Formula & Space group & Method & Result \\
\hline
CaSbF$_5$ & C2/c & DFT-r2SCAN & mean Bader atomic volume of calcium 12.1 Å³; mean Bader atomic volume of antimony 19.8 Å³; mean Bader atomic volume of fluorine 17.6 Å³ \\
C14H8AgN5 & C2/c, #15 & r2SCAN+rVV10 & C$_{11}$ 27.0 GPa; C$_{12}$ 13.2 GPa; C$_{13}$ 30.2 GPa; C$_{22}$ 33.0 GPa; C$_{23}$ 17.6 GPa; C$_{33}$ 73.4 GPa \\
Ti$_4$Ta$_2$NbMo$_2$ & P-1 & DFT-r2SCAN & modulus of the niobium nuclear quadrupole coupling e²Qq/h 40.3 MHz; highest ν$_{NQR}$(Nb) 6.60 MHz; V$_{zz}$(Mo) -3.86 ×10²¹ V/m²; EFG asymmetry parameter η at the Mo site 0.09; modulus of the molybdenum nuclear quadrupole coupling e²Qq/h 2.06 MHz; highest ν$_{NQR}$(Mo) 0.616 MHz \\
Ba3Al2ThO8 & P-3m1 & DFT-r2SCAN & mean atomic volume 16.7 Å³ per atom \\
LaYRu$_2$Sn$_2$ & Cm & DFT-r2SCAN & Im ε$_{inter}$ at ħω = 3 eV 14; Im ε$_{inter}$ at ħω = 5 eV 9.6 \\
V$_6$CoAs & Pm-3 & DFT-r2SCAN & site-resolved magnetic moment (V) 0.15 Bohr magnetons; site-resolved magnetic moment (Co) 1.13 Bohr magnetons \\
Zr$_2$V$_3$Ru & P6$_3$/mmc & DFT-r2SCAN & modulus of the vanadium nuclear quadrupole coupling e²Qq/h 2.21 MHz; highest ν$_{NQR}$(V) 0.431 MHz; V$_{zz}$(Ru) 9.79 ×10²¹ V/m²; EFG asymmetry parameter η at the Ru site 0.01; modulus of the ruthenium nuclear quadrupole coupling e²Qq/h 109 MHz; highest ν$_{NQR}$(Ru) 32.7 MHz \\
Sr$_4$Rh$_3$C$_5$ & C2/m & DFT-r2SCAN & nearest-neighbour C–C distance 1.28 Å; closest Rh–C contact distance 1.97 Å; closest Sr–C contact distance 2.74 Å \\
Hf$_2$VIn & P4/mmm & DFT-r2SCAN & magnetisation μ$_{0M}$ 0.25 T; P(E$_F$) -48 % \\
YAu$_3$Al$_7$ & R-3c & DFT-r2SCAN & worst-axis ρ$_{0λ}$ 66.1 ×10⁻¹⁶ Ω m² \\
CrFe$_4$Rh$_5$ & P4/mmm & DFT-r2SCAN & shear modulus G 95.5 GPa; Young's modulus E 248 GPa; Poisson ratio 0.30; theoretical density 9.71 g cm⁻³; K 207 GPa; A^U 0.39 \\
Ge3Br5F & Cm & r2SCAN+rVV10 & mean Bader effective charge Q$_B$ of Ge 1.11 e; mean Bader effective charge Q$_B$ of Br -0.51 e; mean Bader effective charge Q$_B$ of F -0.76 e \\